Calculated properties

| Compound | Space group | Theory | Heat of formation [eV atom⁻¹] |
|---|---|---|---|
| orthorhombic La2Mg2Te5 | Pnma | r2SCAN+rVV10 | -1.5 |